Calculations on a surface Hf atom (bonded to 6 O, and to S of the adsorbate; 1.4 Å below the adsorbate-free surface's top heavy atom) beside intact adsorbed thiophene on bare monoclinic HfO2(-111) (coverage 0.76 per nm²) with HSE06 ΔSCF on r2SCAN+rVV10 geometries (remark: its lab check passed, but had no case like this; its calibration, in a metal, may not carry over; less sure for a transition metal in a compound) yield a Hf 4f7/2 binding energy (referenced to the vacuum level of the adsorbate-free surface, calibrated to one measured line) of 21.64 eV.